* PuNpTe6 (Amm2): r²SCAN+rVV10 sizes of spin moments (with spin-orbit coupling, Np) 3.65 μB, sizes of spin moments (with spin-orbit coupling, Pu) 4.76 μB, net spin moment (with spin-orbit coupling) 8.42 μB per formula unit
* Mn2TaTi (P4/mmm): r²SCAN sizes of spin moments (with spin-orbit coupling, Ti) 0.38 μB, sizes of spin moments (with spin-orbit coupling, Ta) 0.22 μB, sizes of spin moments (with spin-orbit coupling, Mn) 0.75 μB, net spin moment (with spin-orbit coupling) 0.62 μB per formula unit
* Cs3NaU2S6 (C2/m): r²SCAN+rVV10 sizes of spin moments (with spin-orbit coupling, U) 1.80 μB, net spin moment (with spin-orbit coupling) 3.76 μB per formula unit
* RbMnUS3 (Cmcm): r²SCAN+rVV10 sizes of spin moments (with spin-orbit coupling, Mn) 3.82 μB, sizes of spin moments (with spin-orbit coupling, U) 2.08 μB, net spin moment (with spin-orbit coupling) 2.10 μB per formula unit
* Hf4TiN5 (I4/m): r²SCAN sizes of spin moments (with spin-orbit coupling, Ti) 0.28 μB, net spin moment (with spin-orbit coupling) 0.30 μB per formula unit
* spinel FeYb2S4: r²SCAN sizes of spin moments (with spin-orbit coupling, Yb) 0.48 μB, sizes of spin moments (with spin-orbit coupling, Fe) 3.67 μB, net spin moment (with spin-orbit coupling) 5.73 μB per formula unit
* Rb2NpF6 (P-31m): r²SCAN+U sizes of spin moments (with spin-orbit coupling, Np) 2.46 μB, net spin moment (with spin-orbit coupling) 2.87 μB per formula unit
* PuNa2KBr6 (R3): r²SCAN+U sizes of spin moments (with spin-orbit coupling, Pu) 4.65 μB, net spin moment (with spin-orbit coupling) 4.86 μB per formula unit
* ZnFeSnO4 (Imma): r²SCAN+U sizes of spin moments (with spin-orbit coupling, Fe) 3.47 μB
* CoY5Te2 (Pnma): r²SCAN+rVV10 sizes of spin moments (with spin-orbit coupling, Co) 1.13 μB
* AuGdSi (P63/mmc): r²SCAN sizes of spin moments (with spin-orbit coupling, Gd) 7.10 μB, net spin moment (with spin-orbit coupling) 7.23 μB per formula unit
* FeSbO2At (P21/m): r²SCAN+rVV10 sizes of spin moments (with spin-orbit coupling, Fe) 3.23 μB
* PaCdBr6 (C2/m): r²SCAN+rVV10 sizes of spin moments (with spin-orbit coupling, Pa) 0.89 μB, net spin moment (with spin-orbit coupling) 0.93 μB per formula unit
* Ta2AgO6 (C2/m): r²SCAN sizes of spin moments (with spin-orbit coupling, Ag) 0.43 μB
* Ni4Pd15Au (P4/mmm): r²SCAN sizes of spin moments (with spin-orbit coupling, Ni) 1.17 μB, net spin moment (with spin-orbit coupling) 8.47 μB per formula unit
* Pt3Ni4 (I4/mmm): r²SCAN sizes of spin moments (with spin-orbit coupling, Ni) 0.88 μB, sizes of spin moments (with spin-orbit coupling, Pt) 0.21 μB, net spin moment (with spin-orbit coupling) 3.86 μB per formula unit